Computed values

(101)-oriented Hf3TiNi4Ge4 surface (Pm, #6), spin-restricted | r2SCAN | E_surf: 2.06 J/m²
(3-10)-oriented Y4CoSc3W4O24 surface (P1, #1), spin-restricted | r²SCAN+rVV10 | E_surf: 1.27 J/m²
(10-11)-oriented Ta2CN surface (P6_3/mmc, #194) | r2SCAN | E_surf: 2.69 J/m²
(201)-oriented La2MgO4 surface (Pbam, #55) | r2SCAN | E_surf: 0.64 J/m²
Sc9Ti4N14 (P-1), (10-1) surface | r2SCAN | E_surf: 1.55 J/m²
SrClF3 (P-6m2), (10-12) surface | r2SCAN (remark: perhaps lowered by a distortion) | E_surf: 0.37 J/m²
(010)-oriented calcium nitride surface (Pbca, #61) | r2SCAN | E_surf: 0.92 J/m²
(0001)-oriented AlSi2S surface (P-3m1, #164) | r²SCAN+D4 | E_surf: 0.11 J/m²
(10-14)-oriented PbGe4Te5 surface (R3m, #160) | r²SCAN+rVV10 | E_surf: 0.44 J/m²
(001)-oriented AgP3 surface (I-42d, #122) | r2SCAN (remark: may be polar) | E_surf: 0.61 J/m²
(11-21)-oriented Sr(N3)F surface (P-6m2, #187) | r2SCAN | E_surf: 0.39 J/m²
(110)-oriented AgCuMgGeTe4 surface (I-4, #82) | r²SCAN+rVV10 | E_surf: 0.58 J/m²
(012)-oriented K4Pd2PoSe2S surface (Pmm2, #25) | r²SCAN+rVV10 (remark: may be polar) | E_surf: 0.46 J/m²
(331)-oriented HfRhBi surface (F-43m, #216) | r²SCAN+rVV10 (remark: may be polar) | E_surf: 1.90 J/m²
(001)-oriented NaTa3N5 surface (Cmcm, #63) | r2SCAN | E_surf: 1.30 J/m²
(2-1-14)-oriented Ga4SiAs4 surface (P31m, #157) | r2SCAN | E_surf: 0.80 J/m²
(11-22)-oriented ZrNb3O6 surface (P6_322, #182) | r2SCAN | E_surf: 1.47 J/m²
(10-17)-oriented CsK8Br surface (P3m1, #156) | r²SCAN+rVV10 | E_surf: 0.16 J/m²
(11-3)-oriented tristrontium tungstate surface (P2_1/c, #14) | r2SCAN | E_surf: 0.94 J/m²
(10-14)-oriented ordered BiSb0.5As0.5 surface (R3m, #160) | r²SCAN+rVV10 | E_surf: 0.46 J/m²
(021)-oriented SmNiB4 surface (Pbam, #55), spin-restricted | r2SCAN | E_surf: 1.89 J/m²
Cs3AsTe4 (Pnma), (230) surface | r²SCAN+rVV10 | E_surf: 0.26 J/m²
(001)-oriented Na2InAlGe4 surface (Cc, #9) | r²SCAN+rVV10 (remark: may be polar) | E_surf: 0.82 J/m²
(0001)-oriented TlLaSe2 surface (R-3m, #166), another cut of the same face | r2SCAN (remark: may be polar) | E_surf: 0.68 J/m²
(10-11)-oriented Cr4Ga surface (R-3m, #166) | r2SCAN (remark: may be polar) | E_surf: 2.24 J/m²
(111)-oriented Ni3Pt13 surface (Amm2, #38) | r2SCAN | E_surf: 1.68 J/m²
4H-SiC (P63mc), (10-16) surface | r2SCAN (remark: may be polar) | E_surf: 3.47 J/m²; vs experiment: SiC (hexagonal, P63mc): mean surface energy = 3 J/m²
(100)-oriented calcium metatantalate surface (P4_2/mnm, #136) | r2SCAN | E_surf: 0.93 J/m²
PbRe4O12 (Im-3m), (310) surface | r2SCAN | E_surf: 0.97 J/m²
ZnAl2SiN4 (I-42m), (101) surface | r2SCAN | E_surf: 2.97 J/m²
Sc4Mg4O3 (F-43m), (211) surface | r²SCAN+rVV10 | E_surf: 0.82 J/m²
(110)-oriented VIrGe surface (F-43m, #216) | r2SCAN | E_surf: 2.40 J/m²